DFT results

GGA-PBEsol predicts that orthorhombic CuFe3 (Pmm2, no. 25) has a density of states within about 0.4 eV of the Fermi level of 1.152 states/eV per atom, a spin polarisation near the Fermi level of -13.60 %, a largest spin moment on one atom of 2.236 μB, a magnetocrystalline anisotropy (positive for an easy axis) of 0.156 meV/atom, a magnetocrystalline anisotropy per volume (positive for an easy axis) of 2.244 MJ/m³ and an orbital moment of the most magnetic element of 0.056 μB.
vdW-DF-cx gives trigonal MoN2Ta3 (P3m1, no. 156) a density of states within about 0.4 eV of the Fermi level of 0.522 states/eV per atom.
GGA-PBEsol gives SrCa3Pt2Pd (R-3m) (R-3m order with 25% unlike pairs) a density of states within about 0.4 eV of the Fermi level of 0.323 states/eV per atom and an energy relative to the R3m order with 50% unlike pairs of 16.88 meV/atom.
r2SCAN+SOC gives tetragonal Co6Ga4LiZn (I4/mmm, no. 139) ((100)-plane biaxial strain: +0.5%) a density of states within about 0.4 eV of the Fermi level of 0.659 states/eV per atom.
GGA-PBEsol predicts that tetragonal FeNi4PdPt2 (P-4m2, no. 115) has a density of states within about 0.4 eV of the Fermi level of 1.210 states/eV per atom, a spin polarisation near the Fermi level of -39.79 % and a largest spin moment on one atom of 2.899 μB.
GGA-PBEsol predicts that FeCoRuGe (R3m) has a density of states within about 0.4 eV of the Fermi level of 0.857 states/eV per atom, a spin polarisation near the Fermi level of -49.45 % and a largest spin moment on one atom of 2.848 μB.
HISS predicts that tetragonal Fe7Pd9 (I4/mmm, no. 139) (remark: not the ground state) has a density of states within about 0.4 eV of the Fermi level of 0.180 states/eV per atom, a spin polarisation near the Fermi level of 7.67 % and a largest spin moment on one atom of 3.717 μB.
r2SCAN+rVV10 gives HfTi3CN2 (P1) (-2.4% uniaxial strain along [100]) a density of states within about 0.4 eV of the Fermi level of 0.324 states/eV per atom.